At the transition-state theory on optB88-vdW//r2SCAN+rVV10 level, a full inhibitor layer of pyridine (bound by pyridine → pyridine*) on amorphous Al₂O₃ surface bearing 7.2 OH groups per nm² (1.11 nm² slab cell, inhibitor loading 0.9 molecules/nm²) (remark: r2SCAN+rVV10 missed its lab check on layers' densities and losses; one more molecule would fit; one patch of a glass that a learned potential made; the slab has a lower form) shows a common logarithm of k_des in s⁻¹ for the molecularly adsorbed species leaving intact at 150 °C of 1.0, a common logarithm of k_des in s⁻¹ for the molecularly adsorbed species leaving intact at 250 °C of 4.1, a common logarithm of k_des in s⁻¹ for the molecularly adsorbed species leaving intact at 350 °C of 6.2 and a common logarithm of k_des in s⁻¹ for the molecularly adsorbed species leaving intact at 450 °C of 7.7.
According to rev-vdW-DF2//r2SCAN+rVV10, HNMe2 adsorbed on amorphous HfO2 with 6.7 F per nm² (intact molecule, surface coverage 0.84 nm^-2) (remark: not checked against measurements; one small patch, and a learned potential made the glass; the surface is metastable, as it has a lower form; a bond of the surface opens) has an adsorption energy (negative if bound) of -1.58 eV.
According to HISS, interstitial H in amorphous Ga-Zn oxide (Ga:Zn = 1:2) (remark: a learned potential made the glass; not checked against measurements; in r2SCAN it would probably ionise first at some sites; a larger cell would probably lower r2SCAN's barrier at some sites) has a site-to-site spread (SD) of the lowest single-jump barrier, metal-site H to OH, q = -1 of 0.43 eV.
According to r2SCAN+rVV10, the reaction O-H* + SiH(NMe2)3 → O-SiH(NMe2)2* + HNMe2 (first ligand exchange) on amorphous SiO2 with 4.1 OH per nm² (1.45 nm² cell) (remark: one patch of a glass that a learned potential made) has a product-state bond length of the newly formed Si–O bond of 1.69 angstrom and a product-state bond length of the newly formed H–O bond of 0.97 angstrom.
At the ωB97M-V//ωB97X-D3(BJ) level, gaseous LaHCl2 (name: dichlorohydridolanthanum) shows a contribution of hydrogen 1s atomic orbitals to the molecular orbital that loses an electron on vertical ionization of 64 %, a contribution of lanthanum 5d atomic orbitals to the molecular orbital that loses an electron on vertical ionization of 16 %, a contribution of lanthanum 6s atomic orbitals to the molecular orbital that loses an electron on vertical ionization of 8 %, a contribution of chlorine 3p atomic orbitals to the molecular orbital that loses an electron on vertical ionization of 6 %, a share of the vertical-ionization hole orbital not accounted for by the isolated atoms' occupied shells of 4 % and an RMS radius of the orbital vacated by vertical ionization of 1.5 angstrom.
According to CCSD(T)//ωB97X-D3(BJ), gaseous VI4 (name: vanadium tetraiodide) (remark: not checked against measurements; a large triples correction; probably a little low, as the bonds to iodine come out too short) has a vertical electron affinity of 3.35 eV.
According to HSE06, ScNiSn [Pnma] (r2SCAN structure, axes b < a < c) has a ρ₀λ product along a (constant mean free path approximation) of 17.0 ×10⁻¹⁶ Ω m², a ρλ along the b axis at constant λ of 13.7 ×10⁻¹⁶ Ω m², a ρλ along the c axis at constant λ of 26.5 ×10⁻¹⁶ Ω m² and a resistivity scaling figure of merit ρλ (constant-λ approximation, from orientation-averaged σ) of 17.7 ×10⁻¹⁶ Ω m².
According to r2SCAN, the N–Mg complex (N_O–Mg_Hf) in monoclinic ordered Hf₀.₅Zr₀.₅O₂ [Pc, monoclinic] (ferroelectric orthorhombic phase with alternating (001) planes of Hf and Zr, q = -1, at the O site neighboring 2 Hf at 2.04–2.14 Å and 1 Zr at 2.17 Å) has a net atomic charge from Bader analysis for one O atom 1.3 Å from the center of the defect of -0.95 e, a net atomic charge from Bader analysis for one O atom 2.2 Å from the center of the defect of -1.38 e, a net atomic charge from Bader analysis for one O atom 2.4 Å from the center of the defect of -1.32 e, a net atomic charge from Bader analysis for one O atom 2.6 Å from the center of the defect of -1.37 e, a net atomic charge from Bader analysis for one Zr atom 2.7 Å from the center of the defect of 2.63 e and a net atomic charge from Bader analysis for one Hf atom 2.9 Å from the center of the defect of 2.60 e.
According to r2SCAN+rVV10, a surface Mg atom (bonded to 4 O, and to F and C of the adsorbate; 0.1 Å above the adsorbate-free surface's top heavy atom) beside reacted CF2 (split into CO (with O from the slab, on Mg) and 2 × F (on Mg)) on pristine MgO(100) (θ = 0.71 nm⁻²) (remark: other products may be lower) has a shortest Mg–O bond length of 2.03 angstrom, a longest Mg–O bond length of 2.16 angstrom, a magnesium–fluorine bond distance to the adsorbate of 2.22 angstrom and a magnesium–carbon bond distance to the adsorbate of 2.35 angstrom.
According to HSE06 on r2SCAN geometries, an In atom (neighbours O at 2.04, 2.14, 2.28, 2.41 and 2.58 Å; H at 1.78 Å; nearest metal In at 3.14 Å; 1.78 Å from the defect) at an O vacancy holding one H (charge -1; as H on metal; the missing O was bonded to 2 In and 1 Zn; nearest metals Zn at 1.4 Å, Ga at 1.5 Å, In at 2.4 Å, Zn at 2.9 Å and Zn at 3.5 Å) in a-InGaZnO₄ model prepared by cooling at 3 K/ps (remark: such values missed their lab check, which had only other elements; a learned potential made the glass; metals trap two of the electrons, and in HSE06 such forms are almost never as stable as charge +1) has a C_Q(¹¹⁵In) of -340 MHz and an asymmetry parameter η of the electric field gradient tensor of 0.82.
At the RPBE on r2SCAN+rVV10 geometries level, free-standing h-BN monolayer with one B vacancy and one Ag adatom, at 6% biaxial tensile strain (remark: the same calculation in r2SCAN+rVV10 missed its lab check) shows an E_sheet + E_free atom − E_sheet+atom at the most stable site of 3.21 eV, an ETS (through-sheet penetration, free atom = 0) of -2.36 eV, an energy at the most stable site relative to an adatom on the pristine sheet of -3.40 eV and an energy relative to an adatom on the pristine sheet at the transition state for passing through of -2.55 eV.
According to r2SCAN, the C-decorated Σ9 (114)[11̄0] symmetric tilt grain boundary in bcc Mo (interstitial occupancy, solute areal density of 2.37×10¹⁴ cm⁻²) has a closest C-Mo approach of 2.16 angstrom, a C solute Bader net charge of -1.53 e and a dilation normal to the GB plane relative to the clean GB of 0.10 angstrom.
At the PBE0-D3(BJ) level, the gas-phase reaction Pd(iPrCp)2 → Pd(iPrCp) + iPrCp (remark: not checked against measurements; a ground state's spin is unsure) shows a bond-breaking enthalpy at 298 K of 248.1 kJ/mol and a reaction entropy ΔSr (298 K, 1 bar) of 216 J/(mol K).
According to PBEsol, cubic InP [F4̄3m, cubic] (under [221] uniaxial tensile stress) (remark: the same calculation in r2SCAN missed its lab check) has an ideal tensile strength (first maximum of the true stress) of 11.8 GPa.
At the transition-state theory on rev-vdW-DF2//r2SCAN+rVV10 level, (cyclopentadienyl)tris(dimethylamido)hafnium adsorbed on a full inhibitor layer of isopropanol (bound by iPrOH → C3H7O* + ½ H2; 4.0 per nm²) on bare W(110) (1.48 nm² cell) (remark: not checked against measurements; with estimated vibrations) shows a common logarithm of k_des in s⁻¹ for the molecularly adsorbed species leaving intact at 150 °C of 12.5.
At the RPBE//rev-vdW-DF2 level, Ta(NH₂)Br₃* → Ta(HBr)(NH)Br₂* on the N-terminated ε-TaN(101̄1) surface (remark: only an estimate, as no saddle converged) shows a forward activation barrier from the adsorbed reactant of 1.68 eV.
At the RPBE//rev-vdW-DF2 level, HN(CH₃)₂* → N(CH₃)₂* + H* on the Si-terminated (101̄1) surface of hexagonal MoSi₂ shows a forward activation barrier from the adsorbed reactant of 0.85 eV and a transition-state energy relative to the gas-phase reactant of 0.43 eV.
At the HSE06 on r2SCAN geometries level, a Zn atom (bonded to 4 O; 2.19 Å from the defect) at an O vacancy holding one H (charge +1; as H on metal; the missing O was bonded to 2 Ga and 1 Zn; nearest metals Ga at 1.8 Å, Zn at 2.2 Å, Ga at 2.8 Å, Ga at 3.1 Å and Ga at 3.3 Å) in amorphous oxide of Ga and Zn in the atomic ratio 2:1 (remark: such values missed their lab check; a learned potential made the glass) shows a zinc-67 quadrupolar coupling C_Q of -28.6 MHz.
At the PBEsol level, interstitial Li (Liᵢ) in diamond cubic Si [Fd3̄m, cubic] (lowest-energy structure on the migration pathway) (remark: the same calculation in r2SCAN missed its lab check) shows an elastic dipole P at charge +1, Fermi level at the valence band maximum, with Pij = P δij (positive for expansion of the host) of 3.7 eV.
According to r2SCAN+rVV10, polar orthorhombic (Pca21) ZrO2 with Ca on 3.12% of the cation sites and compensating vacancies on 1.56% of the O sites (stress-free, one quasi-random Zr31CaO63 cell) has an effective coordination number around Ca of 6.0, a d_mean(Ca), bond length of 2.301 angstrom, an effective coordination number around Zr of 6.7, a d_mean(Zr), bond length of 2.143 angstrom, an effective coordination number around O of 3.4 and a d_mean(O), bond length of 2.144 angstrom.
At the rev-vdW-DF2 level, the reaction Rh(acac)(cod)* → Rh(acac)* + cod* on Rh(211) (acac: acetylacetonate, cod: 1,5-cyclooctadiene) (remark: this method puts whole depositions too far uphill) shows a reaction energy with each species adsorbed separately of -1.15 eV.
At the r2SCAN-D4//ωB97X-D3(BJ) level, the gas-phase dissociative ionization e⁻ + Rh(acac)(cod) → Rh(acac) + cod⁺ + 2 e⁻ (acac: acetylacetonato, cod: 1,5-cyclooctadiene) (remark: not checked against measurements; a ground state's spin is unsure) shows a thermochemical onset at 0 K of 12.42 eV.
According to DD-PBE0 on HSE06 geometries, interstitial H in beta-Si3N4 [P63/m] (charge 0, spin 1/2, about C3h symmetry, nucleus: H with 3 N at 2.43 to 2.44 Å and 3 Si at 2.68 to 2.69 Å, part of the defect and with the most spin) (remark: this charge is never the stable one) has a ¹H isotropic hyperfine coupling constant of 1375 MHz, an axial component b of the ¹H hyperfine tensor (with A∥ = a + 2b) of 1.20 MHz and a net spin within the atom's Voronoi cell of 0.812 electrons.
At the rev-vdW-DF2 on r2SCAN+rVV10 geometries level, one HF molecule in silicon oxycarbide (amorphous, 9 at% C, 0 at% H, model formula Si₄₂C₁₀O₆₄) (most favorable site in one cell, center to nearest glass atom 2.62 Å before insertion, shortest contact after insertion 1.69 Å for H–O) (remark: not checked against measurements; the glass is a bond-switching model; for the intact gas, which may also react with the glass) shows a ΔE_sol (free gas → dissolved state, negative if exothermic) of -0.52 eV.